GdIr4Si (Cmmm)
functional: r2SCAN meta-GGA
magnetic moment: 1.17 μB per atom

LiV4S8 (P-3m1)
functional: DFT (PBEsol)
magnetic moment: 0.00 μB per atom

ScRhAl (Pnma)
functional: r2SCAN meta-GGA
magnetic moment: 0.00 μB per atom

NaTlS (P2<sub>1</sub>/m)
functional: r2SCAN+rVV10
magnetic moment: 0.00 μB per atom

Cu<sub>2</sub>IO<sub>6</sub> (C2/c)
functional: r2SCAN+rVV10
magnetic moment: 0.11 μB per atom

Na<sub>3</sub>Fe<sub>2</sub>O<sub>4</sub> (C222<sub>1</sub>)
functional: r2SCAN meta-GGA
magnetic moment: 0.11 μB per atom

Sb<sub>2</sub>Te<sub>2</sub>S (Pm)
functional: r2SCAN+rVV10
magnetic moment: 0.00 μB per atom

NaYCl4 (P-1)
functional: r2SCAN+rVV10
magnetic moment: 0.00 μB per atom

Rb<sub>2</sub>BaCl<sub>4</sub> (I4/mmm)
functional: r2SCAN+rVV10
magnetic moment: 0.00 μB per atom

C3H2N2S (P1)
functional: r2SCAN+D4
magnetic moment: 0.00 μB per atom

NaCrS2 (R3m)
functional: DFT (PBE)
magnetic moment: 0.00 μB per atom

MgMn<sub>2</sub>GeN (P4/mmm)
functional: r2SCAN meta-GGA
magnetic moment: 0.00 μB per atom

HfMnAl (Amm2)
functional: r2SCAN meta-GGA
magnetic moment: 0.34 μB per atom

LaMnPt (Pnma)
functional: DFT (PBEsol)
magnetic moment: 0.00 μB per atom

YPdGe (Imm2)
functional: r2SCAN meta-GGA
magnetic moment: 0.00 μB per atom

Mg<sub>2</sub>SnSe<sub>4</sub> (I-4)
functional: HSEsol
magnetic moment: 0.00 μB per atom

Cs<sub>2</sub>PtICl<sub>3</sub> (Amm2)
functional: HSE06 hybrid DFT
magnetic moment: 0.00 μB per atom

cesium manganate(VI) (Cs<sub>2</sub>MnO<sub>4</sub>) (Pnma)
functional: r2SCAN+U
remark: the magnetic order is undecided
magnetic moment: 0.14 μB per atom

Ag2SnCl6 (P-31c)
functional: r2SCAN+rVV10
magnetic moment: 0.00 μB per atom

Ac<sub>2</sub>NiO<sub>4</sub> (I4/mmm)
functional: r2SCAN+U+rVV10
magnetic moment: 0.00 μB per atom

CoCl<sub>2</sub>·2H<sub>2</sub>O (C2/m)
functional: r2SCAN meta-GGA
magnetic moment: 0.00 μB per atom

NaC<sub>2</sub>N<sub>3</sub> (R32)
functional: r2SCAN meta-GGA
magnetic moment: 0.00 μB per atom

AgPb<sub>2</sub>SbTe<sub>4</sub> (P4/mmm)
functional: r2SCAN meta-GGA
magnetic moment: 0.00 μB per atom

La2CoNiZn2 (Pmc21)
functional: DFT (PBE)
magnetic moment: 0.00 μB per atom